We ran r2SCAN+U on Mg6CoO8 (Fm-3m) and found that its root-mean-square displacement of Mg along one axis at 0 K is 0.047 Å, its root-mean-square displacement of Co along one axis at 0 K is 0.032 Å and its root-mean-square displacement of O along one axis at 0 K is 0.050 Å. We ran HSE06 on CoIn₂SnO₆ (R3, rhombohedral) and found that its high-frequency dielectric constant is 4.16, its refr. index is 2.04, its birefringence δ is 0.056, its reflectance R (hν < Eg) is 0.117 and its electronic part of the polarisability (αel) is 14.8 Å³ per formula unit. In the lab, CdGa2Se4 (I-4) shows an electronic permittivity of 6.7 (in the basal plane). When defect chalcopyrite cadmium gallium selenide is calculated with HSE06, the high-frequency dielectric constant is 6.36, the refr. index is 2.52, the birefringence δ is 0.006, the reflectance R (hν < Eg) is 0.187 and the electronic part of the polarisability (αel) is 27.3 Å³ per formula unit. When DyCrO4 (I4122) is calculated with r2SCAN+U, the vibrational free energy F_vib at T = 50 K is 69 meV/atom, the vibrational free energy F_vib at T = 100 K is 67 meV/atom, the vibrational free energy F_vib at T = 200 K is 57 meV/atom, the vibrational free energy F_vib at T = 298 K is 40 meV/atom, the vibrational free energy F_vib at T = 600 K is -49 meV/atom and the vibrational free energy F_vib at T = 1000 K is -222 meV/atom. We ran r²SCAN on LaScGe₂O₇ (C2, monoclinic) (at 300 K) and found that its κL ∥ a (within one 100 nm grain) is 3.1 W/m-K, its κL ∥ b (within one 100 nm grain) is 2.2 W/m-K and its intragranular κ_lat along the c axis (grain size 100 nm) is 3.0 W/m-K. Measurements on NaLiSO4 (P31c) find a refractive index of 1.49 (trigonal 3m, in the basal plane). When beta-lithium sodium sulfate is calculated with r²SCAN, the high-frequency dielectric constant is 2.25, the ε_ion is 4.05, the refr. index is 1.50, the birefringence δ is 0.006, the reflectance R (hν < Eg) is 0.040 and the electronic part of the polarisability (αel) is 5.74 Å³ per formula unit. When InAl₄S₇ (Pmn2₁, orthorhombic) (at 600 K) is calculated with r²SCAN, the 50% thermal conductivity accumulation frequency at 100 nm grain size is 44 cm⁻¹ and the 90% thermal conductivity accumulation frequency at 100 nm grain size is 181 cm⁻¹. We ran r2SCAN+rVV10 on In2TeSe2 (I41md) (at 600 K) and found that its cubic anharmonicity of the forces at classical thermal amplitudes as a percentage of the harmonic term is 29, its four-phonon scattering as a percentage of all scattering of heat-carrying phonons is 33 and its percentage of κ_lat carried by phonon coherences is 17.